Simulation summary

formula & theory & remark & result \\
\hline
YF$_{3}$(010)/MgF$_{2}$(110) interface & r2SCAN+rVV10 & - & W$_{sep}$ 0.80 J m⁻²; minimum distance across the interface d$_{min}$ 1.90 Å; interface dipole -0.82 eV \\
β-YF3-structured YF$_{3}$(001)/Cd(0001) interface & r2SCAN+rVV10 & this method failed a lab check: a work of adhesion's change between two substrates & W$_{sep}$ 0.43 J m⁻²; min(W$_{sep}$, 2γ_metal) 0.43 J m⁻²; Young contact angle θ$_{Y}$ 94 degrees \\